## outward Cl diffusion at the Ni-terminated (100) surface of δ-Ni2Si, axes b < a < c, 1.9 Cl atoms/nm², from its most stable site 2.15 to 4.3 Å deep to that on the surface
RPBE on rescaled rev-vdW-DF2 geometries results
remark: not checked against measurements; a whole plane shifted sideways, so it may depend on the slab's size; metastable, as a structure with a displaced host atom lies over 1 eV lower; the saddle leads to a state with a displaced host atom; not the effective barrier, as the route passes a lower minimum that would trap the atom
energy of the saddle point relative to the starting site, without zero-point energy: 0.01 eV

## inward migration of atomic oxygen at the (10-10) surface of ruthenium, weakest-bound of 3 O adatoms per supercell (4.3 atoms/nm²), from its preferred subsurface site in the top 2.15 Å to its preferred site 2.15 to 4.3 Å below the surface, others still adsorbed
r2SCAN+rVV10 on rescaled rev-vdW-DF2 geometries results
remark: not checked against measurements; not the effective barrier, as the route passes a lower minimum that would trap the atom
energy of the saddle point relative to the starting site, without zero-point energy: 2.07 eV

## outward migration of atomic oxygen at the silicon-terminated (110) surface of Mo3Si, θ_O = 10.3 nm⁻² (7 atoms/cell), least-bound atom, IS: lowest minimum at depth 2.15–4.3 Å, FS: lowest subsurface minimum at depth ≤ 2.15 Å, rest of the adlayer still adsorbed
RPBE on rescaled rev-vdW-DF2 geometries results
remark: not checked against measurements; not the effective barrier, as the route passes a lower minimum that would trap the atom
energy of the saddle point relative to the starting site, without zero-point energy: 0.34 eV

## outward diffusion of Cl at the Si-terminated TaSi2(10-12) surface, 1.0 Cl atoms/nm², from its most stable site 2.15 to 4.3 Å deep to that up to 2.15 Å deep
BEEF-vdW on rescaled rev-vdW-DF2 geometries results
remark: not checked against measurements; metastable, as a structure with a displaced host atom lies over 1 eV lower; the saddle leads to a state with a displaced host atom; not the effective barrier, as the route passes a lower minimum that would trap the atom
energy of the saddle point relative to the starting site, without zero-point energy: 0.00 eV

## outward diffusive transport of O at the mixed Co–Si termination of CoSi2(110), θ_O = 4.9 nm⁻² (4 atoms/cell), least-bound atom, IS: lowest minimum at depth 2.15–4.3 Å, FS: lowest subsurface minimum at depth ≤ 2.15 Å, rest of the adlayer still adsorbed
RPBE on rescaled rev-vdW-DF2 geometries results
remark: not checked against measurements; not the effective barrier, as the route passes a lower minimum that would trap the atom
energy of the saddle point relative to the starting site, without zero-point energy: 0.57 eV

## outward migration of atomic chlorine at the silicon-terminated (10-12) surface of NbSi2, 1.0 Cl atoms/nm², from the lowest-energy site at a depth of 2.15–4.3 Å to the lowest-energy site within 2.15 Å below the surface
RPBE on rescaled rev-vdW-DF2 geometries results
remark: not checked against measurements; metastable, as a structure with a displaced host atom lies over 1 eV lower; the saddle leads to a state with a displaced host atom; not the effective barrier, as the route passes a lower minimum that would trap the atom
energy of the saddle point relative to the starting site, without zero-point energy: 0.50 eV